Computed values

Sc4CNO2 (space group I4/mmm), neutral Sc vacancy (next to 2 C, 2 N and 2 O), 40-atom cell / r2SCAN / avg. 1NN radial relaxation around the defect (+ outward, − inward) 0.117 Å / maximum host-atom displacement 0.158 Å
CuZr2Sb3 (space group P-4m2), neutral Zr vacancy, 24-atom cell / r2SCAN / avg. 1NN radial relaxation around the defect (+ outward, − inward) -0.010 Å / maximum host-atom displacement 0.253 Å
Al8Co4Sc (space group I4/mmm, #139), Co_Al (q = 0) defect (next to 6 Al and 4 Co), calculated in a cell of 26 atoms / r2SCAN / avg. 1NN radial relaxation around the defect (+ outward, − inward) -0.066 Å / maximum host-atom displacement 0.189 Å
Ag2Ge2LaSr (space group P-3m1, #164), V_La (q = 0) defect, calculated in a cell of 24 atoms / PBEsol / avg. 1NN radial relaxation around the defect (+ outward, − inward) -0.034 Å / maximum host-atom displacement 0.518 Å
Mg3Al2Se6 (space group R3), neutral Se vacancy (site 1 of 4), 33-atom cell / r2SCAN / avg. 1NN radial relaxation around the defect (+ outward, − inward) -0.312 Å / maximum host-atom displacement 0.467 Å
Zr2TiSiO8 (space group Cmm2), neutral Zr vacancy (site 2 of 2), 48-atom cell / HSE06 / avg. 1NN radial relaxation around the defect (+ outward, − inward) 0.065 Å / maximum host-atom displacement 0.219 Å
TaSn3Se8 (space group P-3m1), neutral Se-on-Sn antisite (site 1 of 2), 36-atom cell / r²SCAN+D3(BJ) / avg. 1NN radial relaxation around the defect (+ outward, − inward) -0.036 Å / maximum host-atom displacement 0.043 Å
Cd6S7Zn (space group I-4m2, #119), Zn_Cd (q = 0) defect (site 1 of 3), calculated in a cell of 28 atoms / HSE06 / avg. 1NN radial relaxation around the defect (+ outward, − inward) -0.157 Å / maximum host-atom displacement 0.163 Å
Na4CoO4 (space group P-1), neutral Na vacancy (site 1 of 4), 36-atom cell / r2SCAN (remark: not the ground state) / avg. 1NN radial relaxation around the defect (+ outward, − inward) 0.138 Å / maximum host-atom displacement 0.232 Å
Pd3Pt3Ti2 (space group P6_3/mmc, #194), V_Pt (q = 0) defect, calculated in a cell of 48 atoms / r2SCAN / avg. 1NN radial relaxation around the defect (+ outward, − inward) -0.054 Å / maximum host-atom displacement 0.094 Å
Ge2TaZr2 (space group P4/mbm, #127), V_Zr (q = 0) defect, calculated in a cell of 40 atoms / r2SCAN / avg. 1NN radial relaxation around the defect (+ outward, − inward) -0.090 Å / maximum host-atom displacement 0.199 Å
Te4Ti5 (space group I4/m, #87), V_Ti (q = 0) defect (12-fold site), calculated in a cell of 27 atoms / r2SCAN / avg. 1NN radial relaxation around the defect (+ outward, − inward) -0.046 Å / maximum host-atom displacement 0.125 Å
AsIn5P2Sb2 (space group Cm, #8), In_P (q = 0) defect, calculated in a cell of 30 atoms / r2SCAN / avg. 1NN radial relaxation around the defect (+ outward, − inward) 0.155 Å / maximum host-atom displacement 0.262 Å
CdHg2S2Se (space group C2), neutral S vacancy, 24-atom cell / r²SCAN+D3(BJ) / avg. 1NN radial relaxation around the defect (+ outward, − inward) -0.113 Å / maximum host-atom displacement 0.844 Å
Al5GaIn2N8 (space group Cm, #8), V_N (q = 0) defect (site 3 of 8), calculated in a cell of 32 atoms / r2SCAN / avg. 1NN radial relaxation around the defect (+ outward, − inward) -0.031 Å / maximum host-atom displacement 0.357 Å
Ba2Ge3Mg6 (space group P31m, #157), V_Ba (q = 0) defect, calculated in a cell of 33 atoms / r2SCAN / avg. 1NN radial relaxation around the defect (+ outward, − inward) -0.053 Å / maximum host-atom displacement 0.296 Å
AgAl2Ni (space group P4/mmm, #123), Ni_Al (q = 0) defect, calculated in a cell of 32 atoms / r2SCAN / avg. 1NN radial relaxation around the defect (+ outward, − inward) -0.028 Å / maximum host-atom displacement 0.150 Å
SnSi3C2Ge2 (space group Pm), neutral Si vacancy (site 3 of 6), 32-atom cell / r2SCAN / avg. 1NN radial relaxation around the defect (+ outward, − inward) -0.339 Å / maximum host-atom displacement 0.796 Å
MnNi5Pt4 (space group P4/m, #83), V_Ni (q = 0) defect (next to 2 Mn, 4 Ni and 6 Pt), calculated in a cell of 30 atoms / PBEsol / avg. 1NN radial relaxation around the defect (+ outward, − inward) -0.019 Å / maximum host-atom displacement 0.072 Å
Cd2MgSe4Zn (space group P-42m, #111), V_Zn (q = 0) defect, calculated in a cell of 32 atoms / r2SCAN / avg. 1NN radial relaxation around the defect (+ outward, − inward) -0.049 Å / maximum host-atom displacement 0.072 Å
NO3Zr8 (space group C2/m, #12), V_Zr (q = 0) defect (site 1 of 3), calculated in a cell of 36 atoms / r2SCAN / avg. 1NN radial relaxation around the defect (+ outward, − inward) 0.137 Å / maximum host-atom displacement 0.169 Å
Se3TaTeW (space group P-6m2, #187), V_Se (q = 0) defect (site 3 of 3), calculated in a cell of 36 atoms / r²SCAN+rVV10 / avg. 1NN radial relaxation around the defect (+ outward, − inward) -0.001 Å / maximum host-atom displacement 0.085 Å
BSSe (space group P-1, #2), V_Se (q = 0) defect, calculated in a cell of 36 atoms / r²SCAN+D3(BJ) / avg. 1NN radial relaxation around the defect (+ outward, − inward) -0.342 Å / maximum host-atom displacement 1.167 Å
GaIn5N6 (space group Cm, #8), V_N (q = 0) defect (site 1 of 6), calculated in a cell of 36 atoms / r2SCAN / avg. 1NN radial relaxation around the defect (+ outward, − inward) -0.075 Å / maximum host-atom displacement 0.086 Å
Cd3HgSe6Zn2 (space group Cm, #8), V_Zn (q = 0) defect (site 2 of 2), calculated in a cell of 36 atoms / r2SCAN / avg. 1NN radial relaxation around the defect (+ outward, − inward) -0.021 Å / maximum host-atom displacement 0.153 Å
Ir9NiTi2 (space group P4/mmm, #123), V_Ir (q = 0) defect (site 3 of 4), calculated in a cell of 48 atoms / r2SCAN / avg. 1NN radial relaxation around the defect (+ outward, − inward) -0.026 Å / maximum host-atom displacement 0.049 Å
TaNbCu2Al2 (space group Amm2), neutral Nb vacancy, 36-atom cell / r2SCAN / avg. 1NN radial relaxation around the defect (+ outward, − inward) 0.004 Å / maximum host-atom displacement 0.068 Å
CrRu2Zn (space group P4/mmm, #123), Cr_Zn (q = 0) defect, calculated in a cell of 32 atoms / r2SCAN / avg. 1NN radial relaxation around the defect (+ outward, − inward) -0.022 Å / maximum host-atom displacement 0.066 Å
NbPt14Ta (space group P4/mmm, #123), V_Pt (q = 0) defect (site 1 of 5), calculated in a cell of 32 atoms / r2SCAN / avg. 1NN radial relaxation around the defect (+ outward, − inward) -0.032 Å / maximum host-atom displacement 0.063 Å
caesium hydride (space group P6_3/mmc, #194), V_Cs (q = 0) defect, calculated in a cell of 36 atoms / r2SCAN / avg. 1NN radial relaxation around the defect (+ outward, − inward) 0.295 Å / maximum host-atom displacement 0.315 Å
Al2AsGa2Sb3 (space group C2, #5), V_As (q = 0) defect, calculated in a cell of 32 atoms / r2SCAN / avg. 1NN radial relaxation around the defect (+ outward, − inward) -0.319 Å / maximum host-atom displacement 0.436 Å
Ru2WZn (space group Fm-3m, #225), Zn_W (q = 0) defect, calculated in a cell of 32 atoms / r2SCAN / avg. 1NN radial relaxation around the defect (+ outward, − inward) 0.015 Å / maximum host-atom displacement 0.019 Å